{"compound": "CH₃CH₂I* → CH₂CH₂I* + H* step on ruthenium(0001) carrying 1.9 preadsorbed 1,3-cyclohexadiene (chd) molecules per nm²", "system": "1.59 nm² cell, chd: 1,3-cyclohexadiene", "method": "RPBE//rev-vdW-DF2", "remark": "only an estimate, as no saddle converged; a reactant or product has no intact minimum; the clean surface's cell may differ in width; the clean surface's value is doubtful; further bonds break past the saddle", "energy of the transition state less that on the clean surface, both relative to the gas [eV]": 1.56}
{"compound": "decomposition of surface-bound IrH(CO)₄ to surface-bound Ir(CO)₄ and H on Ir(111) with 5.8 coadsorbed CO per nm²", "system": "slab cell with a surface area of 1.03 nm²", "method": "optB88-vdW//rev-vdW-DF2", "remark": "the same calculation in rev-vdW-DF2 missed its lab check on clean surfaces' barriers; the layer rearranges into a higher form than its reference, and a lower one may exist; only an estimate, as no saddle converged; the clean surface's value is doubtful", "energy of the transition state less that on the clean surface, both relative to the gas [eV]": 0.99}
{"compound": "reaction Rh(MeCp)(chd)* → Rh(cyclo[CH2CHCHCHCHCH])(MeCp)* + H* on Rh(211) precovered with 1.7 (MeCp) per nm²", "system": "1.78 nm² cell, chd: 1,3-cyclohexadiene", "method": "r2SCAN+rVV10//rev-vdW-DF2", "remark": "the same calculation in rev-vdW-DF2 missed its lab check on clean surfaces' barriers; the layer has a lower arrangement that the search missed; the barrier may be too high, as the path starts above the reactants' lowest state; the saddle has no imaginary mode on a rigid slab; DFT didn't follow the whole path; the slab's lower magnetic state isn't used; the clean surface's value is doubtful", "energy of the transition state less that on the clean surface, both relative to the gas [eV]": 1.48}